Computed values

Q: What does r2SCAN+rVV10 give for a (021) slab of AsTeS3 (P2_1/c) (terminated by S over S and As2S)?
A: The scalar surface stress ½ Tr f (positive if tensile) is 0.4 N/m.

Q: What does r²SCAN give for a (101) slab of tetragonal triuranium silicide (terminated by U over USi)?
A: The scalar surface stress ½ Tr f (positive if tensile) is 0.2 N/m.